First-principles data

Formula  System  Method  Remark  Relative energy of the parent bulk polymorph, referenced to bulk monoclinic P21/c [meV per cation]
free-standing (101) slab of tetragonal (P42/nmc) HfO2 with 5 cation layers  indexed with a = 3.6 Å, b = 3.6 Å, c = 5.2 Å, coverage of 3 NH3 per 45 Å² on each surface  r2SCAN on r2SCAN+rVV10 geometries  not checked against measurements  147.5
a free-standing (112) film of 8 cation layers cut from tetragonal (P42/nmc) ZrO2  indexed on a 3.6 × 3.6 × 5.2 Å cell, with 1 NH3 taken up on each face per 37 Å² cell  r2SCAN on r2SCAN+rVV10 geometries  not checked against measurements  79.8
free-standing (001) slab of tetragonal (P42/nmc) Hf0.5Zr0.5O2 with 6 cation layers  1 O replaced (2 F for each) per 26 Å² surface cell per side, layer-by-layer Hf/Zr ordering, indices of the 3.6 × 3.6 × 5.2 Å bulk cell  one-shot HSE06 on r2SCAN+rVV10 orbitals and geometries  not checked against measurements  125.5